Computed values

| compound | space group | theory | result |
|---|---|---|---|
| Ga1 Nb1 O4 | F-43m, No. 216 | PBEsol | Hill-averaged Poisson ratio 0.413; longitudinal wave speed cL in a polycrystal 6.736 km/s; transverse elastic wave velocity in the polycrystal 2.597 km/s; elastic-constant Debye temperature TD 300.1 K |
| Ag3 Al1 Ti4 | I4/mmm, No. 139 | PBEsol | longitudinal wave speed cL in a polycrystal 5.108 km/s; transverse elastic wave velocity in the polycrystal 2.424 km/s; elastic-constant Debye temperature TD 320.9 K |